First-principles data

CrCo5Ga4 (P4/mmm) / DFT (r2SCAN) / volume-normalized absorption cross section of a small nanosphere in water (400–700 nm): 13 μm²/μm³ / volume-normalized absorption cross section of a small nanosphere in water (700–1350 nm): 5.5 μm²/μm³
MgNbRuIr (F-43m) / DFT (r2SCAN) / volume-normalized absorption cross section of a small nanosphere in water (400–700 nm): 6.8 μm²/μm³ / volume-normalized absorption cross section of a small nanosphere in water (700–1350 nm): 2.7 μm²/μm³
Hf3PdPt2In2Al (Amm2) / DFT (r2SCAN) / volume-normalized absorption cross section of a small nanosphere in water (400–700 nm): 13 μm²/μm³ / volume-normalized absorption cross section of a small nanosphere in water (700–1350 nm): 3.9 μm²/μm³
LaPd2Zn2 (C2/m) / DFT (r2SCAN) / volume-normalized absorption cross section of a small nanosphere in water (400–700 nm): 23 μm²/μm³ / volume-normalized absorption cross section of a small nanosphere in water (700–1350 nm): 5.1 μm²/μm³